DFT results

Calculations on H3O⁺-mediated In–O bond hydrolysis in In(OH)2(H2O)–OIn(OH)2(H2O) (In2O3 cluster model) in aqueous solution (explicit solvation by 3 extra waters, 1 molar etchant, hydrolytic mechanism) with ωB97M-V/SMD//B3LYP-D4 (remark: this method missed its lab check; includes the metal's uptake of water; the metal may hold too few waters; forms with a further bridge, which can be much lower, were left out) yield a Gibbs energy of the reactant complex relative to the separated reactants (25 °C) of -80.3 kJ/mol, a Gibbs energy of the transition state relative to the separated reactants (In-O breaks, 25 °C) of -28.4 kJ/mol and a Gibbs energy of the product complex relative to the separated reactants (25 °C) of -46.8 kJ/mol.
With LC-ωPBE-D3(BJ)/SMD//B3LYP-D4, we obtain for Si–O bond breaking in Si(OH)3-OAl(OH)2(H2O) (a cluster representing aluminum silicate) via H3O⁺-assisted hydrolysis in water (3 additional explicit water molecules, 1 M etchant, associative mechanism) (remark: this method missed its lab check; includes the metal's uptake of water; the metal may hold too few waters; forms with a further bridge, which can be much lower, were left out) a Gibbs energy of the reactant complex relative to the separated reactants (25 °C) of -12.8 kJ/mol, a Gibbs energy of the first intermediate relative to the separated reactants (adduct, 25 °C) of 53.4 kJ/mol, a Gibbs energy of the second transition state relative to the separated reactants (H transfer, 25 °C) of 61.5 kJ/mol, a Gibbs energy of the second intermediate relative to the separated reactants (adduct, 25 °C) of 53.1 kJ/mol, a Gibbs energy of the third transition state relative to the separated reactants (Si-O breaks, 25 °C) of 58.3 kJ/mol and a Gibbs energy of the product complex relative to the separated reactants (25 °C) of 9.8 kJ/mol.